DFT results

With r2SCAN, we obtain for oxygen interstitial close to the amorphous Al2O3/amorphous InGaZnO4 interface (0.5 Å into the amorphous InGaZnO4 from interface 2, bonded to 1 O + 1 Zn at charge +2, bonded to 1 Al + 2 In + 1 Zn at charge -2, Fermi level at the VBM of amorphous InGaZnO4, against O2 molecules) (remark: one site in one model; not converged with the cell's size; its depth differs with its charge; not checked against measurements) a formation energy (charge -1) of 1.65 eV. Calculations on Ni(CO) adsorbate on Ni2Al3(10-11), Al-terminated with r²SCAN+rVV10//rev-vdW-DF2 (remark: the same calculation in rev-vdW-DF2 missed its lab check) yield a formation energy (against Ni(s), CH4(g), H2O(g) and H2(g)) of 1.12 eV. With r2SCAN, we obtain for N on Si's site near the interface of pseudomorphic Si0.75Ge0.25 on Si(001) (2.4 Å into the Si0.75Ge0.25 from interface 1, at a site bonded to 4 Si, Fermi level at the VBM of Si0.75Ge0.25, against N2 molecules and Si) (remark: one site in one model; not checked against measurements) a formation energy (charge +1) of 1.53 eV, a formation energy (charge 0) of 1.43 eV and a formation energy (charge -1) of 1.81 eV. With HSE06, we obtain for Si_Ga point defect close to the interface of amorphous SiO2 on amorphous InGaZnO4 (3.7 Å into the amorphous InGaZnO4 from interface 2, at a site bonded to 5 O, Fermi level at the VBM of amorphous InGaZnO4, against Si and α-Ga) (remark: one site in one model; a hybrid's energy for a metal is a doubtful reference; not checked against measurements) a formation energy (charge +1) of -5.61 eV.